When Ag2HgSnTeSe3 in Cm is calculated with r2SCAN, the average volume per atom is 29.5 Å³ per atom. When Ge1 In1 Se3 in P-31m, trigonal (carriers: holes) is calculated with HSE06 with spin-orbit coupling where it matters, averaged at 300 K, over all directions, the avg. m<sub>h</sub>* at the HSE06 level is 0.65 m₀. When Cd1 Hg1 O1 Se1 in Pca2<sub>1</sub>, orthorhombic is calculated with r²SCAN+rVV10, the degree of elongation of the equilibrium particle shape is 1.04, the degree of flatness of the equilibrium particle shape is 1.322, the fractional area of the dominant set of symmetry-equivalent faces on the Wulff polyhedron is 28 %, the average surface energy of the equilibrium crystal shape is 0.53 J/m², the E<sub>form</sub> (5 nm NP) is -0.549 eV atom⁻¹ and the particle sphericity from the Wulff construction is 0.92. We ran r2SCAN on Al1 Lu3 O6 in Cmc2<sub>1</sub>, orthorhombic and found that its magnetic moment is 0.00 μ_B/atom. We ran r2SCAN on the Al5 Au2 Sr1 (1 0 3) surface in Immm, orthorhombic and found that its electron work function is 4.02 eV. We ran r²SCAN, against HSE06's band edges on interstitial Cl in La2Ti2O7 in P21 and found that its E<sub>C</sub> − E<sub>D</sub> is 2.42 eV, its acceptor ionisation energy (E<sub>A</sub> − E<sub>V</sub>) is 2.06 eV and its deepest defect transition level, from the nearer of the VBM and CBM is 2.06 eV. When As1 Mg8 Sb15 Sn8 in C2, monoclinic is calculated with HSE06, the average volume per atom is 34.1 Å³ per atom. We ran vdW-DF-cx on pilsenite (Bi4Te3) in R-3m and found that its magnetic moment is 0.00 μ_B/atom. We ran r²SCAN+D4 on Mo1 Ta1 Te4 in Pmn2<sub>1</sub>, orthorhombic and found that its bulk modulus B is 45 GPa. When Co1 Ga3 Sm2 in Pmm2, orthorhombic is calculated with r²SCAN+rVV10, the volumetric mass density is 7.73 g/cm^3, the energy above the convex hull of competing phases is 81 meV atom⁻¹ and the Fermi-level density of states is 0.53 per eV per atom. We ran the study of doping limits (r²SCAN, against HSE06's band edges) on P3 Rb1 Zn4 in P4/mmm, tetragonal and found that its n-type doping limit below the CBM is -0.12 eV and its p-type doping limit above the VBM is -0.40 eV. We ran r2SCAN on the Ca1 Ge2 Mn2 (1 0 4) surface in I4/mmm, tetragonal and found that its surface energy is 1.07 J/m².